Simulation summary

Calculations on the gas-phase reaction Sn(tBu)(NMe2)3 → SnH(tBu)(NMe2)2 + MeN=CH2 with CCSD(T)//PBE0-D3(BJ) (remark: not checked against measurements) yield a heat of reaction at 298 K (ΔH, negative if exothermic) of 97.2 kJ/mol.
With PW6B95-D3(BJ)//ωB97X-D3(BJ), we obtain for the gas-phase reaction Si(CH3)3(OCH3) + SiH3NHSiH3 → Si(CH3)3(N(SiH3)2) + CH3OH (second reactant: a molecular model of an imide bridge; surface modeled: silicon nitride) (remark: not checked against measurements) a heat of reaction ΔH at 298 K of 29.2 kJ/mol.
With ωB97M(2)//PBE0-D3(BJ), we obtain for the gas-phase reaction InMe2(iPr) → InHMe2 + propene (remark: not checked against measurements) a heat of reaction at 298 K (ΔH, negative if exothermic) of 81.9 kJ/mol.
Calculations on the gas-phase reaction Rh(acac)3 → Rh(acac)2(CH3) + CH3C(O)CHCO (acac: acetylacetonate) with r2SCAN-D4//PBE0-D3(BJ) (remark: not checked against measurements) yield a ΔH_rxn at 298 K of 209.3 kJ/mol.
Calculations on the gas-phase oxygen transfer Rh(acac)(CO) + N2O → RhO(acac)(CO) + N2 (acac: acetylacetonate) with PBE0-D3(BJ)//ωB97X-D3(BJ) (remark: the same calculation in ωB97M-V missed its lab check on transition metals' reaction enthalpies) yield a heat of reaction ΔH at 298 K of -120.1 kJ/mol.
With CCSD(T)//ωB97X-D3(BJ), we obtain for the gas-phase reaction MoOF4 + SiH3OH → MoO(OSiH3)F3 + HF (second reactant: a molecular model of a lone silanol, in its smallest model; surface modeled: silica) (remark: not checked against measurements) a heat of reaction ΔH at 298 K of -9.4 kJ/mol.
With CCSD(T)//PBE0-D3(BJ), we obtain for the gas-phase reaction InBr3 + H2O → InBr2(OH) + HBr (remark: not checked against measurements) a heat of reaction at 298 K (ΔH, negative if exothermic) of 97.8 kJ/mol.
Calculations on the gas-phase reaction MoOCl4 + Si(OCH3)(OSiH3)3 → MoO(OSi(OSiH3)3)Cl3 + CH3Cl (second reactant: a molecular model of a methoxy group; surface modeled: silica) with r2SCAN-D4//ωB97X-D3(BJ) (remark: not checked against measurements; the new group bends back onto the metal, which a surface may not allow) yield a heat of reaction ΔH at 298 K of -51.5 kJ/mol.
With ωB97M-V//PBE0-D3(BJ), we obtain for the gas-phase reaction SiEt4 + H2O → SiEt3(OH) + C2H6 a heat of reaction at 298 K (ΔH, negative if exothermic) of -102.1 kJ/mol, a ΔrG (298 K, 1 bar) of -109 kJ/mol, a ΔrG (500 K, 1 bar) of -115 kJ/mol and a ΔrG (700 K, 1 bar) of -120 kJ/mol.
With r2SCAN-D4//PBE0-D3(BJ), we obtain for the gas-phase reaction Mo(NtBu)2(NMe2)2 + NH3 → Mo(NtBu)2(NH2)(NMe2) + HNMe2 (remark: not checked against measurements) a heat of reaction at 298 K (ΔH, negative if exothermic) of 16.1 kJ/mol.
Calculations on the gas-phase reaction between Ga(CH₃)₃ and CH₃ yielding Ga(CH₂)(CH₃)₂ and CH₄ by abstraction with PW6B95-D3(BJ)//ωB97X-D3(BJ) yield a heat of reaction ΔH at 298 K of -25.5 kJ/mol.
With PBE0-D3(BJ), we obtain for the gas-phase reaction Al(C2H5)Cl2 → AlCl2 + C2H5 (remark: not checked against measurements) a ΔH_rxn at 298 K of 310.8 kJ/mol and an entropy change of the reaction at 298 K and 1 bar of 178 J/(mol K).
Calculations on the gas-phase ligand exchange Mo(N(CH3)2)4 + SiH2Cl2 → Mo(N(CH3)2)3Cl + SiH2ClN(CH3)2 with PW6B95-D3(BJ)//ωB97X-D3(BJ) (remark: not checked against measurements) yield a heat of reaction ΔH at 298 K of -46.8 kJ/mol.
Calculations on the gas-phase reaction In(NEtMe)3 → In(NHMe)(NEtMe)2 + C2H4 with ωB97M(2)//PBE0-D3(BJ) (remark: not checked against measurements) yield a heat of reaction at 298 K (ΔH, negative if exothermic) of 81.5 kJ/mol.
Calculations on the gas-phase reaction CHCCHCHCCH → CHCCCCCH + H2 with r2SCAN-D4//PBE0-D3(BJ) (remark: not checked against measurements) yield a ΔH_rxn at 298 K of 149.6 kJ/mol.
Calculations on the gas-phase reaction Ru(C6H6)(tmm) → Ru(C6H6) + tmm (tmm: trimethylenemethane) with RPBE//PBE0-D3(BJ) (remark: not checked against measurements; a species has a lower, rearranged form) yield a ΔH_rxn at 298 K of 433.0 kJ/mol.